Calculated properties

crystal & symmetry & system & theory & remark & result \\
\hline
Sr3B2S6 & C2/c & N on S's site, site 8f at 0.07 0.2 0.93 & r2SCAN with HSE06 band edges & - & zero-phonon line for electron capture in charge state 0 2.01 eV; lattice reorganization energy λ (e⁻ capture, initial q = 0) 1.19 eV; avg. phonon energy (e⁻ capture at q = 0) 43 meV; lower bound on the Huang–Rhys factor S for electron capture in charge state 0 27.8; classical activation energy for non-radiative electron capture by a centre of charge 0 0.14 eV; peak photon energy emitted if electron capture by the 0 charge state is radiative 0.81 eV \\
cubic InAl₃As₄ & #215 & As_Al defect & hybrid DFT (HSE06) & - & zero-phonon line for electron capture in charge state +1 1.14 eV; lattice reorganization energy λ (e⁻ capture, initial q = +1) 0.16 eV; avg. phonon energy (e⁻ capture at q = +1) 31 meV; lower bound on the Huang–Rhys factor S for electron capture in charge state +1 5.1; classical activation energy for non-radiative electron capture by a centre of charge +1 1.56 eV; peak photon energy emitted if electron capture by the +1 charge state is radiative 0.99 eV \\
monoclinic RhSbP & #14 & V_Rh defect & r2SCAN with HSE06 band edges & further charges may be stable & ZPL energy for hole capture by the -1 charge state 0.37 eV; Franck–Condon shift for hole capture at charge -1 0.06 eV; emission peak energy for radiative hole capture in charge state -1 0.31 eV; free-to-bound emission linewidth at 300 K (hole capture in charge state -1) 0.13 eV \\
hexagonal Na₆MgS₄ & #186 & N_S defect, Wyckoff position 2b at (1/3, 2/3, 0.06) & r2SCAN with HSE06 band edges & - & ZPL energy for hole capture by the -1 charge state 2.29 eV; Franck–Condon shift for hole capture at charge -1 0.79 eV; average phonon energy for hole capture in charge state -1 35 meV; lower limit on the Huang–Rhys factor for hole capture by a center of charge -1 22.5; classical hole capture barrier from the configuration coordinate diagram (initial charge -1) 0.71 eV; emission peak energy for radiative hole capture in charge state -1 1.50 eV \\